DFT-r2SCAN predicts that Mg on Al's site at the top of the slip by [001] on (110) in RuAl [Pm-3m] (remark: this method probably overstates the magnetism) has a magnetic moment of Mg at the site nearest the fault plane of 0.00 μB and a local magnetic moment on Mg in the bulk-like region away from the fault of 0.00 μB.